First-principles data

the gas-phase reaction GeMe4 → GeMe3 + Me; PBE0-D3(BJ); Ge-C distance to the leaving ligand in the reactant: 1.952 Å; total Wiberg-Mayer bond order to the leaving ligand: 0.91; relaxed force constant of the bond that breaks: 257 N/m; Bader charge on the leaving ligand in the reactant: -0.40 e; electronic dissociation energy to unrelaxed fragments: 378 kJ/mol